monoclinic gallium(III) oxide, defect pair of a C dopant on an O site and a Ge dopant on a Ga site, charge +1, on the O site with 3 Ga at 1.84 to 1.94 Å and the Ga site with 4 O at 1.84 to 1.87 Å, atom: C with 1 O at 1.58 Å, 1 Ge at 1.91 Å and 2 Ga at 1.96 to 2.00 Å, part of the defect | r2SCAN ΔSCF (remark: such values missed their lab check; less sure, as charge may have moved towards the hole) | C 1s core-level shift with respect to the carbon interstitial in the +4 charge state -7.29 eV | final-state screening term in ΔE_B(C 1s) relative to C_i(q = +4) -0.91 eV